{"compound": "a Ge dangling bond (backed by two Si and one Ge) near the interface of SiO2 on relaxed Si0.75Ge0.25(001)", "system": "1.4 Å into the Si0.75Ge0.25 from interface 1, total charge 0, reaction: Ge• + H2 → Ge-H + H", "method": "LC-ωPBE", "remark": "one path at one site in one model; the released atom ends up bonded, not free; an end point may not be fully relaxed; the reactants have a lower arrangement; the same calculation in HSE06 missed its lab check", "activation barrier in the forward direction [eV]": 1.24, "energy of reaction (final minus initial state) [eV]": 0.35}
{"compound": "aluminum nitride", "system": "carbon-for-aluminum substitution (C_Al), charge +1, atom: C with 4 N at 1.57 to 1.59 Å, part of the defect", "method": "r2SCAN", "C Bader charge q (ground state) [e]": 0.99}